- h-BN (P63/mmc), Be on B's site next to a vacancy of B, at the measured lattice, charge -1, spin 1/2, about C1 symmetry, nucleus: N with 1 B at 1.44 Å, 1 N at 1.59 Å and 1 Be at 1.75 Å, 2.66 Å from the atom with the most spin: HSE06 hybrid DFT principal ¹⁴N hyperfine value (smallest in size) 13.3 MHz, principal ¹⁴N hyperfine value (middle in size) 13.4 MHz, principal ¹⁴N hyperfine value (largest in size) 19.4 MHz, core-polarization part of the isotropic ¹⁴N hyperfine coupling -1.64 MHz